Compound & Case & Method & Result \\
\hline
gas-phase silylation Ru(MeCp)2 + SiH4 → Ru(MeCp)(SiH3) + MeCpH & MeCpH: 1-methylcyclopentadiene & ωB97X-D3(BJ) & Ru-Si distance (new bond in the first product) 2.23 Å; Ru-Si Mayer bond order (new bond in the first product) 1.12; Hirshfeld charge on the Ru in the first product 0.19 e; H-C distance (new bond in the second product) 1.11 Å; H-C Mayer bond order (new bond in the second product) 0.92 \\
gas-phase silylation Ru(acac)2(CO)2 + Si2H6 → Ru(SiH3)(acac)(CO)2 + SiH3OC(CH3)(CHC(CH3)(O)) & acac: acetylacetonate & ωB97X-D3(BJ) & Ru-Si distance (new bond in the first product) 2.30 Å; Ru-Si Mayer bond order (new bond in the first product) 1.08; Hirshfeld charge on the Ru in the first product 0.31 e \\
the reactant complex of the gas-phase reaction Ru(dmbd)(CO)2 + cyclo[NHSiH2NHSiH2] → RuH(cyclo[NSiH2NHSiH2])(dmbd)(CO)2 & singlet; second reactant: a molecular model of a silazane ring of two Si; surface modeled: silicon nitride; dmbd: 2,3-dimethylbutadiene & ωB97X-D3(BJ) & Ru-Si distance (additional bond between the two reactants) 2.42 Å; Ru-Si Mayer bond order (additional bond between the two reactants) 0.66; Ru-H distance (additional bond between the two reactants) 1.65 Å; Ru-H Mayer bond order (additional bond between the two reactants) 0.51; total Hirshfeld charge on the first reactant's atoms 0.16 e \\